Computed values

## hexafluoroacetylacetone (enol) adsorbed on bare bixbyite In2O3(111), molecular adsorption, coverage 0.56 nm⁻²
r2SCAN+rVV10 results
closest bonding distance of adsorbate O to surface In: 2.22 Å
closest bonding distance of adsorbate C to surface O: 1.41 Å